Calculated properties

1. the first transition state in the aqueous cleavage of the Ga-N bond of GaCl2(H2O)-NHGa(OH)2(H2O) (a cluster model of GaN) by HCl, 3 further explicit waters, etchant at 1 mol/L, its parts already together, a path on which the metal first binds the new group; at this point: Ga-Cl forms: ωB97M-V/SMD//B3LYP-D4 bond order (Wiberg) of the Ga–N linkage to the departing fragment 0.55, IAO partial charge of the central Ga 0.98 e, partial charge on the leaving nitrogen from intrinsic atomic orbital analysis -0.95 e, Wiberg bond index of the forming Ga–Cl bond 0.30
2. the second intermediate in the aqueous cleavage of the Ga-N bond of Ga(OH)F(H2O)-NHGa(OH)2(H2O) (a cluster model of GaN) by HF2⁻, 3 further explicit waters, etchant at 1 mol/L, a path on which the metal first binds the new group; at this point: with the bond whole and a new group other than water on the metal: ωB97M-V/SMD//B3LYP-D4 bond order (Wiberg) of the Ga–N linkage to the departing fragment 0.46, IAO partial charge of the central Ga 1.34 e, partial charge on the leaving nitrogen from intrinsic atomic orbital analysis -0.94 e